{"formula": "diamond (carbon)", "case": "substitutional Cd dopant (CdC), charge 0, spin 1, about C3v symmetry, nucleus: C with 4 C at 1.50 to 1.57 Å, 1.5 Å from the atom with the most spin, mean of 6 alike", "xc": "HSE06", "¹³C Fermi contact term a [MHz]": -7.66, "anisotropic ¹³C HFC A_aniso (A∥ = A_iso + 2A_aniso) [MHz]": 0.92, "Voronoi atomic spin population ρ [electrons]": 0.008, "net s-electron spin within the atom's projector augmented-wave sphere [electrons]": -0.002, "p-projected spin magnetization within the atom's PAW sphere [electrons]": -0.004}
{"formula": "4H-silicon carbide", "sg": "P6₃mc, no. 186", "case": "Ga–Ga complex (GaSi–GaSi), 4H polytype, charge -1, spin 1/2, on the hexagonal site of Si and the hexagonal site of Si, about Cs symmetry, nucleus: C with 4 Si at 1.88 to 1.89 Å, 6.15 Å from the atom with the most spin, mean of 2 alike", "xc": "PBEsol on HSE06 geometries", "¹³C Fermi contact term a [MHz]": 3.78, "anisotropic ¹³C HFC A_aniso (A∥ = A_iso + 2A_aniso) [MHz]": 2.59, "Voronoi atomic spin population ρ [electrons]": 0.024}
{"formula": "ferroelectric orthorhombic hafnium oxide", "case": "Sc–C complex (ScHf–CO), charge 0, spin 1/2, on the O site with 3 Hf at a mean 2.10 Å, about C1 symmetry, nucleus: C with 1 O at 1.42 Å, 1 Sc at 2.21 Å and 3 Hf at 2.21 to 2.75 Å, part of the defect and with the most spin", "xc": "DD-PBE0 on HSE06 geometries", "remark": "this charge is never the stable one; the electron may be partly the host's own", "¹³C Fermi contact term a [MHz]": 36.1, "anisotropic ¹³C HFC A_aniso (A∥ = A_iso + 2A_aniso) [MHz]": 56.3, "Voronoi atomic spin population ρ [electrons]": 0.615}
{"formula": "HfZrO₄ (HZO)", "sg": "Pc, no. 7", "case": "Sr–C complex (SrHf–CO), polar orthorhombic phase, Hf and Zr in alternate (001) planes, charge -1, spin 1/2, on the O site with 2 Hf and 1 Zr at a mean 2.11 Å, about C1 symmetry, nucleus: C with 1 O at 1.45 Å, 1 Zr at 2.17 Å, 2 Hf at 2.17 to 2.86 Å and 1 Sr at 2.61 Å, part of the defect and with the most spin", "xc": "DD-PBE0 on HSE06 geometries", "¹³C Fermi contact term a [MHz]": 63.3, "anisotropic ¹³C HFC A_aniso (A∥ = A_iso + 2A_aniso) [MHz]": 63.8, "Voronoi atomic spin population ρ [electrons]": 0.696}
{"formula": "sapphire (alumina)", "case": "Ga–C complex (GaAl–CAl), charge 0, spin 1/2, about C1 symmetry, nucleus: C with 3 O at 1.38 to 1.39 Å, part of the defect and with the most spin", "xc": "r²SCAN on HSE06 geometries", "remark": "this charge is never the stable one; in a test radical the isotropic part was over 25% off the all-electron value", "¹³C Fermi contact term a [MHz]": 423, "anisotropic ¹³C HFC A_aniso (A∥ = A_iso + 2A_aniso) [MHz]": 83.3}